Tl2La2PaS6 (space group C2/m) | r2SCAN+rVV10 | d_NN(Pa–S) 2.74 Å | d_NN(La–S) 2.88 Å | d_NN(Tl–S) 3.21 Å